DFT results

Crystal, Space group, System, Functional, Remark, Result
tetragonal iron trialuminide, P42/mnm, "Os_{Fe} center, 1 out of 8", LDA, doubtful: it includes the strain energy of another functional's geometry, energy of substitution 0.23 eV
tetragonal Al5CoIr4, P4/mmm, "Cu_{Co} center, 1 out of 4", r2SCAN, -, a 2.963 angstrom; c 14.96 angstrom; average distance from the dopant site to its 8 nearest neighbors 2.542 angstrom; volume change per atom 0.862 %